{"formula": "Mg6Zn2CN", "sg": "P4/mmm", "case": "+1.6% biaxial strain parallel to (100), zero out-of-plane strain", "xc": "PBE+D3", "computed band gap [eV]": 0.00}